Task: estimate the PBEsol result for orthorhombic Rb4Au4SeS3 (#44).
Answer: bulk modulus 15 GPa

Q: What does PBEsol give for tetragonal MoGaSb (#107)?
A: The bulk modulus is 154 GPa.

Q: What does PBEsol give for triclinic BaPtSe6 (#2)?
A: The bulk modulus is 22 GPa.

Q: What does GFN1-xTB (tight binding) give for cubic ZrV3C4 (#221)?
A: The bulk modulus is 234 GPa.

Task: estimate the PET-MAD-S 1.6 (machine-learned potential) result for tetragonal Ti3WIn2 (#123).
Answer: bulk modulus 106 GPa

Q: What does Stillinger-Weber (force field) give for Cd4HgSe5 (R3m)?
A: The bulk modulus is 53 GPa.

Task: estimate the PBEsol result for tetragonal InAlBi2 (#122).
Answer: bulk modulus 39 GPa

Q: What does HSE06 give for Ti8CO (Fm-3m)?
A: The bulk modulus is 166 GPa.

Task: estimate the r2SCAN result for tetragonal palladium(II) sulfide (PdS) (#131).
Answer: bulk modulus 111 GPa

Q: What does PBEsol give for GeSn3O8 (C2/m)?
A: The bulk modulus is 196 GPa.

Q: What does PBE0-1/3 give for Al4TiSnO10 (Amm2)?
A: The bulk modulus is 203 GPa.

Q: What does SevenNet-l3i5+D3(BJ) (machine-learned potential) give for trigonal BaSbAsO6 (#149)?
A: The bulk modulus is 97 GPa.